## Σ9 (114)[1-10] symmetric tilt grain boundary in bcc Mo, laterally clamped tension normal to the boundary at 0 K, bicrystal with 36 sites, least width 4.5 Å, boundary spacing 14 Å, 450 eV energy cutoff, clean bicrystal length as gauge length, tension counted positive
PBEsol results
normal stress (at 0% strain): 0.2 GPa
normal stress (at 3% strain): 10.2 GPa
normal stress (at 6% strain): 18.5 GPa
normal stress (at 9% strain): 24.8 GPa
normal stress (at 12% strain): 29.0 GPa
normal stress (at 13.5% strain): 29.6 GPa